DFT results

When an O atom (bonded to 1 In and 2 Ga; 3.30 Å from the defect) at an O vacancy holding two H (charge 0; as two H on metals; the missing O was bonded to 2 In and 2 Ga; nearest metals Ga at 1.8 Å, In at 2.1 Å, Ga at 2.4 Å, In at 2.5 Å and In at 3.6 Å) in InGaZnO$_4$ quenched into the amorphous state at 270 K ps⁻¹ is calculated with HSE06 on r2SCAN geometries (remark: such values missed their lab check; a learned potential made the glass), the oxygen-17 quadrupolar coupling C_Q is 5.99 MHz.